Calculated properties

r2SCAN+rVV10 predicts that Bi2 S3 Sb2 Se2 Te1 [Pm, #6] has a mean electron effective mass of 0.17 m_e.

SCAN predicts that an ultrathin sheet of Bi2 S1 Sb2 Se1 Te4 has a mean electron effective mass of 0.11 m_e.

DFT (LDA) predicts that ordered W$_{0.75}$Mo$_{0.25}$S$_2$ [Imm2, #44] (remark: doubtful) has a mean electron effective mass of 0.52 m_e.

PBE+D3 predicts that Cl6 Cs2 Ge1 Sn1 [P4/mmm, #123] has a mean electron effective mass of 0.21 m_e.

PBE+D3(BJ) predicts that Mo3 S4 Se1 Te1 [Cm, #8] has a mean electron effective mass of 0.57 m_e.

PBE+D3(BJ) predicts that a sheet of Ti2N2ClBr [Pmm2] (1 layer) has a mean electron effective mass of 0.22 m_e.

revPBE+D3(BJ) gives Al1 As3 Ga1 In1 [Pm, #6] a mean electron effective mass of 0.04 m_e.

r2SCAN+rVV10 predicts that Ge5 Pb1 Se6 Sn2 Te2 [Cm, #8] has a mean electron effective mass of 0.29 m_e.

DFT (PBEsol) predicts that S3 Si1 Sn1 [R3c, #161] (remark: doubtful) has a mean electron effective mass of 0.76 m_e.

PBE+D3(BJ)+U predicts that Zn3CdS2Se2 [Fmm2] has a mean electron effective mass of 0.13 m_e.

GLLB-SC predicts that SnGeSSe [Pmc21] has a mean electron effective mass of 0.32 m_e.

GLLB-SC predicts that SnPbGe2Se3S [Cm] has a mean electron effective mass of 0.36 m_e.

r2SCAN+D3(BJ) gives a sheet of BiSb5Se2Te7 [Cm] (2 layers) a mean electron effective mass of 0.12 m_e.

GLLB-SC gives an ultrathin sheet of Mo1 S2 Te2 W1 [Cm, #8] (layer number N = 1) a mean electron effective mass of 0.47 m_e.

DFT (PBEsol) gives Al4 La3 O12 Y1 [Im$\bar{3}$m, #229] a mean electron effective mass of 0.52 m_e.

DFT (PBE) gives NaLiHfWO6 [R3] (remark: doubtful) a mean electron effective mass of 0.86 m_e.

PBE+D3(BJ) predicts that an ultrathin sheet of Hf2 S2 Se4 Zr1 [Cm, #8] (N = 2 layers) (remark: doubtful) has a mean electron effective mass of 0.38 m_e.

DFT (LDA) predicts that Al1 O3 Sc1 [R3c, #161] (remark: doubtful) has a mean electron effective mass of 2.72 m_e.

PW91 predicts that Al1 Ga1 In6 N8 [Cm, #8] has a mean electron effective mass of 0.11 m_e.

DFT (PBE) gives Al1 B2 Ga2 N8 Sc3 [C2, #5] a mean electron effective mass of 3.01 m_e.

r2SCAN+D3(BJ) gives a sheet of δ-GaSe [P63mc] (3 layers) (remark: doubtful) a mean electron effective mass of 0.15 m_e.

PBE+D3(BJ) predicts that an ultrathin sheet of In4 S1 Se2 Te1 [Cm, #8] (layer number N = 1) has a mean electron effective mass of 0.20 m_e.

MS2 predicts that Al1 O14 Sc2 Si4 Y1 [C2, #5] (remark: doubtful) has a mean electron effective mass of 5.62 m_e.

DFT (PBEsol) predicts that Al1 Ga1 S6 Sc2 [Cm, #8] has a mean electron effective mass of 0.58 m_e.